Simulation summary

Crystal	Symmetry	Case	Theory	Remark	Result
Ti4Ru5Ge	P4/mmm	(110) surface, 8.6 Å film	r2SCAN meta-GGA	-	surface energy σ 2.39 J/m^2
Ag5Pt(10-10) surface	P-62m	17.0 Å film	HSE06 hybrid DFT	-	N(E) within ~0.2 eV of E_F 0.237 states/eV per atom
In6AlP3As4	Cm	S substituting for As (site 4 of 4), 1 in 12	MS1	doubtful: it includes the strain energy of another functional's geometry	energy of substitution -1.09 eV
calcium iridate (CaIrO3)	-	(001)-oriented film, about 10 Å thick, with Se for the outermost O	HISS	-	maximum atom-resolved spin moment 0.586 μ_B